Computed values

Within r2SCAN+rVV10, BCl3 (P63/m) is found to have an in-plane electron effective mass m*ab of 2.0 m_e and an electron effective mass along the c axis of 5.3 m_e.

K2Co2PdSe4 (#69) was studied in r²SCAN, where its a-axis electron effective mass equals 0.50 m_e, its electron effective mass along the c axis equals 0.96 m_e and its me* along b equals 2.0 m_e.

CsC6HO4Cl2·2H2O (P21/c) was studied in r2SCAN+rVV10, where its me* along b equals 1.2 m_e.

Within r²SCAN, NaSrCuS2 (#13) is found to have a me* at 10° from [101] of 0.33 m_e, a me* along b of 0.40 m_e and a me* at 4° from [10−1] of 1.3 m_e.

RbGaGeSe3 (#63) was studied in r2SCAN+rVV10, where its electron effective mass along the c axis equals 0.079 m_e, its a-axis electron effective mass equals 0.34 m_e and its me* along b equals 12 m_e.

Tl2ThSe3 (#12) was studied in r2SCAN+rVV10, where its me* along b equals 0.54 m_e, its me* at 6° from [101] equals 0.62 m_e and its me* at 8° from [10−1] equals 2.1 m_e.

NaTbF4 (#141) was studied in r²SCAN, where its in-plane electron effective mass m*ab equals 0.55 m_e and its electron effective mass along the c axis equals 0.56 m_e.

Within r²SCAN, CsAuF6 (cesium hexafluoroaurate) (#148) is found to have an in-plane electron effective mass m*ab of 8.2 m_e and an electron effective mass along the c axis of 17 m_e.

Within r²SCAN, K3GdGe3O8(OH)2 (#62) is found to have a me* along b of 0.48 m_e, an a-axis electron effective mass of 0.48 m_e and an electron effective mass along the c axis of 0.49 m_e.

Within r2SCAN+rVV10, NaTlSnBr6 (#163) is found to have an in-plane electron effective mass m*ab of 1.7 m_e and an electron effective mass along the c axis of 1.9 m_e.

K2TcI6 (potassium hexaiodotechnetate(IV)) (#14) was studied in r2SCAN+rVV10, where its me* along b equals 1.1 m_e and its a-axis electron effective mass equals 1.3 m_e.

ordered Ge0.4375Si0.5625 (#1) was studied in r²SCAN, where its CB effective mass me* at 3° from the a* direction equals 0.23 m_e, its effective mass of electrons at an angle of 3° to the crystallographic b axis equals 0.28 m_e and its electron effective mass along the c axis equals 0.77 m_e.

kurnakovite (MgB3O3(OH)5·5H2O) was studied in r2SCAN+rVV10, where its CB effective mass me* at 13° from the a* direction equals 0.54 m_e, its me* at 10° from [011] equals 0.55 m_e and its me* at 14° from [01−1] equals 0.56 m_e.

Within r²SCAN, PbPaVO5 (#15) is found to have a me* at 4° from [101] of 1.0 m_e, a me* along b of 2.6 m_e and a me* at 3° from [10−1] of 7.3 m_e.

MgAsSe3 (#148) was studied in r2SCAN+rVV10, where its in-plane electron effective mass m*ab equals 0.42 m_e.

Rb6HBr3Cl2 (#12) was studied in r2SCAN+rVV10, where its me* at 7° from [101] equals 0.89 m_e, its me* at 7° from [10−1] equals 0.90 m_e and its me* along b equals 0.92 m_e.